Computed values

compound; system; functional; remark; result
Si(111), with one H on each top Si atom; etch step (*Si)GeCl3 + Cl(g) → *Si• + GeCl4(g) (Cl• breaking the last Ge-Si back bond, from the Ge side), 1.15 nm² cell; RPBE//r2SCAN+rVV10; "not checked against measurements; its electronic state is in doubt"; desorption energy of the volatile product -0.28 eV
clean AlN(10-10) surface; "etch step *NH2 + *NH → *N + NH3(g) (NH3 forming from NH2 and a neighbouring NH; once the site has reacted with 3 HBr), supercell cross-section 0.93 nm²"; RPBE//r2SCAN+rVV10; "not checked against measurements; a better way to the gas may need less"; desorption energy E_des of the volatile product 0.68 eV
clean alpha-Al₂O₃ (1-102); "etch step *Al + *OH + HCl(g) → *Al-Cl + H2O(g) (HCl turning OH into H2O; once the site has reacted with 1 HCl), supercell cross-section 1.22 nm²"; r2SCAN+rVV10; "not checked against measurements; includes a rearrangement after desorption"; desorption energy E_des of the volatile product 1.38 eV
amorphous Si₂N₂O surface with 1.7 NH₂/nm², 3.4 OH/nm² and 3.4 NH/nm²; "etch step (*O)SiF3 + HF(g) → *OH + SiF4(g) (HF breaking the last Si-O back bond, with a neighbouring group of the surface as the proton's relay; once the site has reacted with 2 HF; the site also has a dative bond to *NH2), at the Si that loses its 1.77 Å bond, starting from F at 1.64, 1.64, 1.67 Å, N at 1.74 Å and O at 1.77 Å, 1.18 nm² surface cell"; RPBE//r2SCAN+rVV10; "not checked against measurements; a better way to the gas may need less; its edge-sharing tetrahedra may be unusually reactive; one patch of a glass that a learned potential made; one site of one small amorphous model; other bonds change too; the reference surface relaxed to a lower form; the surface is metastable, as it has a lower form"; desorption energy E_des of the volatile product -0.34 eV
β-Si₃N₄(0001) with surface Si-H and NH densities of 6.0 and 6.0 nm⁻²; etch step (*N)2(*NH)SiH + HF(g) + H2O(g) → (*N)(*NH)SiHF + *NH + H2O(g) (HF breaking the Si-N back bond (to *N), with H2O as the proton's relay), supercell cross-section 1.50 nm²; HSE06-D3(BJ)//r2SCAN+rVV10 with a ωB97M-V cluster correction; "not checked against measurements; a better way to the gas may need less"; desorption energy E_des of the volatile product 0.31 eV
hydroxylated (0001) surface of α-quartz SiO₂ with 9.7 geminal Si-OH groups per nm²; "etch step (*O)SiF3 + FNO(g) → *ONO + SiF4(g) (FNO breaking the last Si-O back bond; once the site has reacted with 1 HF), supercell cross-section 1.44 nm²"; HSE06-D3(BJ)//r2SCAN+rVV10; "not checked against measurements; a better way to the gas may need less"; desorption energy E_des of the volatile product 0.42 eV